## YTaW4 (space group F-43m), neutral Y vacancy defect (Vac_Y), 24-atom simulation cell, with respect to the elemental phases
MACE-MPA-0 (machine-learned potential) results
formation energy: 4.15 eV

## GaTiTaO6 (space group P42nm), neutral O vacancy (site 2 of 3), 36-atom cell, from the pure elements
PBE results
formation energy: 4.70 eV

## nickel metaphosphate (space group C2/c), neutral Ni vacancy defect (Vac_Ni) (site 2 of 2), 36-atom simulation cell, with respect to the elemental phases
r²SCAN results
remark: doubtful
formation energy: 6.02 eV

## NiBrI (space group R3m), neutral interstitial H atom (H_i), 24-atom simulation cell, with respect to the elemental phases
PBE+D3(BJ) results
formation energy: 0.59 eV

## HfZr7N8 (space group C2/m), neutral interstitial H atom (H_i), 32-atom simulation cell, with respect to the elemental phases
LDA results
remark: doubtful: it includes the strain energy of another functional's geometry
formation energy: 0.92 eV

## TiCoNiSi6 (space group P3m1), neutral Ti vacancy defect (Vac_Ti), 36-atom simulation cell, with respect to the elemental phases
PBE results
formation energy: 2.82 eV

## InGaAl2N4 (space group Pmm2), neutral Ga vacancy defect (Vac_Ga), 32-atom simulation cell, with respect to the elemental phases
PBEsol results
formation energy: 7.50 eV

## α-Ti (space group P63/mmc), neutral Ti interstitial, 36-atom cell, from the pure elements
MACE-MPA-0 (machine-learned potential) results
formation energy: 2.76 eV

## NbWSe4 (space group P-6m2), neutral antisite W on the Se sublattice (W_Se) (next to 3 Nb), 24-atom simulation cell, with respect to the elemental phases
LDA results
remark: doubtful: it includes the strain energy of another functional's geometry
formation energy: 4.83 eV

## BaTiTe2H2 (space group Pmm2), neutral Te vacancy defect (Vac_Te) (10-fold site), +0.75% biaxial epitaxial strain on (100) (ordered-phase indexing), 24-atom simulation cell, elemental phases as reference
LDA results
remark: doubtful: it includes the strain energy of another functional's geometry
formation energy: 2.11 eV

## GeSi4C4Sn (space group Cm), neutral C vacancy defect (Vac_C) (site 1 of 4), 30-atom simulation cell, with respect to the elemental phases
BLYP results
remark: doubtful: it includes the strain energy of another functional's geometry
formation energy: 0.84 eV

## Cd3SeTe2 (space group P3m1), neutral Te vacancy defect (Vac_Te) (site 1 of 4), 36-atom simulation cell, with respect to the elemental phases
PBE+D4 results
remark: doubtful: it includes the strain energy of another functional's geometry
formation energy: 2.24 eV

## NaMnP (space group P4/nmm), neutral interstitial Li atom (Li_i), 24-atom simulation cell, with respect to the elemental phases
PET-OMat-S (machine-learned potential) results
formation energy: 1.03 eV

## Ta2AsP (space group Imm2), neutral interstitial Ta (Ta_i), 36-atom simulation cell, with respect to the elemental phases
PET-MAD-S 1.6 (machine-learned potential) results
formation energy: 6.76 eV

## HfZrSi2O8 (space group I-4), neutral antisite Hf on the Si sublattice (Hf_Si) (site 1 of 2), 24-atom simulation cell, with respect to the elemental phases
PBEsol results
remark: doubtful: it includes the strain energy of another functional's geometry
formation energy: -1.60 eV

## GeSi3 (space group P2_1/m), neutral interstitial H atom (H_i), 32-site supercell, μ_Ge at the Ge-rich limit
PBE results
formation energy: 1.47 eV